Calculations on CuC (space group P6/mmm) with r2SCAN+rVV10 yield a magnetic moment of 0.0 μB/atom.
With r2SCAN+U, we obtain for Cu2MgO4 (space group Fd-3m) a largest atomic moment of 1.02 μB, a magnetisation of 0.65 T and a lead of parallel spins over the best other order of 13 meV per magnetic atom.
Calculations on MnFeGe₂ (space group Amm2) with r2SCAN yield a formation energy of 0.0 eV/atom.
Calculations on the (202̄5) surface plane of V₃W₂B₄C₃ (space group P6̄m2) with r2SCAN yield a surface energy of 3.2 J/m2.